Computed values

With DFT (PBEsol), we obtain for Cd2S3SeZn2 (Cmm2) (+3.6% strain along [010], no Poisson relaxation) (remark: without LO-TO splitting) a top zone-centre optical mode of 279 cm⁻¹. With DFT (r2SCAN), we obtain for ordered LaSn0.25Ge0.75 (Cm) (-2% isotropic strain within the (010) plane) (remark: without LO-TO splitting) a top zone-centre optical mode of 172 cm⁻¹.